DFT results

CdCoTe2 (P-4m2) | MACE-MPA-0 (machine-learned potential) | mean atomic volume 30 Å^3/atom
tetragonal Ba3Sc2S6 (I4/mmm) | GGA-PBEsol | electron effective mass m* 0.94 m₀